Calculated properties

## intermetallic MgGa in I41/a, No. 88, (100) slab
r2SCAN meta-GGA results
surface formation energy: 0.64 J m⁻²

## intermetallic PdBi in P63/mmc, No. 194
DFT (PBE) results
enthalpy of formation: -0.31 eV per atom

## Na3SbO3 in I-43m, No. 217
r2SCAN meta-GGA results
enthalpy of formation: -1.70 eV per atom

## EuSi2F in R-3m, No. 166
r2SCAN meta-GGA results
remark: the magnetic order is undecided
largest local moment: 6.68 μB
magnetic polarization J: 1.04 T
absolute value of the spin polarization at EF: 63 %
ferromagnetic stabilization energy relative to the lowest competing magnetic order: 2 meV per magnetic atom

## TlAlO2 (thallium aluminum oxide) in R32, No. 155
an optimally tuned hybrid (PBE-based, with a spin-orbit correction) results
calculated lowest direct band gap minus fundamental band gap from the optimally tuned hybrid: 0.34 eV

## CHA-type SiO2 with 6 CF2 bridges
r2SCAN-D4 results
−ΔE_ads(H2O): 44.0 kJ mol⁻¹
volumetric mass density: 1.87 g/cm³

## Hf4NS in P63/mmc, compare: mixture
DFT-LDA results
LDA equilibrium volume: 16.50 A^3/atom
LDA-calculated formation enthalpy ΔHf at 0 K: -1.276 eV per atom

## LiCaH3 in Pnma
r2SCAN meta-GGA results
V/N: 10.3 A^3/atom

## Ni9Sn2Te2 in I4mm
r2SCAN meta-GGA results
enthalpy of formation: -0.14 eV per atom

## BaSm2PdO5 (barium samarium palladium oxide) in P4/mbm, No. 127
HSE06 hybrid DFT results
remark: 4f levels left out
calculated direct band gap: 4.13 eV

## ordered Ba0.2Ca0.8Te in R-3m, No. 166
HSE06 hybrid DFT results
calculated band-gap energy: 2.10 eV

## AcCuSi (actinium copper silicide) in P63/mmc, No. 194
r2SCAN meta-GGA results
enthalpy of formation: -0.59 eV per atom